Simulation summary

fcc Al(100)/cubic KMgF₃(100) interface by r²SCAN+rVV10 with HSE06 band edges (remark: this method failed a lab check: a barrier's change between two metals on one substrate) => electron barrier 4.19 eV, hole barrier 5.61 eV
amorphous SiO2/HfO2 with an oxide layer of 75% Mg and 25% Cs by r²SCAN (remark: a learned potential made the glass) => threshold shift -0.774 V, added thickness 2.12 Å, energy per cation from its crystalline oxide -0.404 eV
TaGe₂/BeTe(001) Schottky contact by r²SCAN with HSE06 band edges (remark: this method failed a lab check: a barrier's change between two contacts on one III–V crystal; this method failed a lab check: a barrier's change between two nitrides or other such compounds on Si or Ge) => electron barrier 1.75 eV, hole barrier 0.655 eV
P21/c Bi2O3(11-1) on R-3m YOF(0001) by r²SCAN+rVV10 => work of separation 0.455 J/m², shortest distance across 2.56 Å, interface dipole -0.469 eV
Fm-3m TaC(100) on Fm-3m TbTe(100) by r²SCAN+rVV10 => work of separation 1.37 J/m², shortest distance across 2.45 Å, contact potential 0.207 eV
δ-NbN(100)/tetragonal BaTiO₃(100) interface by r²SCAN+rVV10 with HSE06 band edges (remark: this method failed a lab check: a barrier's change between two metals on one substrate) => electron barrier 0.0499 eV, hole barrier 3.23 eV
trigonal CaMg₂As₂(101̄1) covered by fcc Au(111), lattice match 3 by r²SCAN+rVV10 (remark: this method failed a lab check: work of separation) => work of separation 1.19 J/m²
delta-WN by r²SCAN+rVV10 => work of adhesion to sapphire(0001) by r2SCAN+rVV10 0.82 J/m²